DFT results

1. beta-Si3N4 (P63/m), interstitial Pd, in the growth that favours it most: r2SCAN with HSE06 band edges formation energy with Fermi level in mid gap 3.45 eV
2. Al2K3As3 (P2_1/m, No. 11), potassium interstitial (K_i), growth conditions most conducive to defect formation: r2SCAN+rVV10 with HSE06 band edges formation energy with Fermi level in mid gap 1.40 eV
3. MgB7 (Imma, No. 74), boron-site carbon (C_B), Wyck. 8h, x/a = 0, y/b = 0.14, z/c = 0.38, allowed chemical potentials that minimize the defect's E_f: r2SCAN with HSE06 band edges formation energy with Fermi level in mid gap 0.35 eV
4. SiSe2 (P21/c), Al on Si's site, site 4e at 0.36 0.2 0.36, in the growth that favours it most: r2SCAN+rVV10 with HSE06 band edges (remark: further charges may be stable) formation energy with Fermi level in mid gap 0.00 eV
5. Sr2(NO3)(OH)3 (P-62m), Y on Sr's site, in equilibrium with the phases into which the crystal would decompose: r2SCAN with HSE06 band edges (remark: further charges may be stable) formation energy with Fermi level in mid gap 0.90 eV
6. 2H-SnS2 (P-3m1), Sn vacancy, in the growth that favours it most: r2SCAN+rVV10 with HSE06 band edges (remark: further charges may be stable) formation energy with Fermi level in mid gap 2.36 eV
7. ordered Mg0.5Cd0.5Te (Cm, No. 8), tellurium-site fluorine (F_Te), 2a site, fractional coordinates 0.07, 0, 0.69, growth limit where the defect forms most readily: r2SCAN+rVV10 with HSE06 band edges formation energy with Fermi level in mid gap 1.71 eV
8. Ge4Se9 (Pca2_1, No. 29), selenium-site fluorine (F_Se), 4a site, fractional coordinates 0.15, 0.34, 0.48, growth limit where the defect forms most readily: r2SCAN+rVV10 with HSE06 band edges formation energy with Fermi level in mid gap 1.27 eV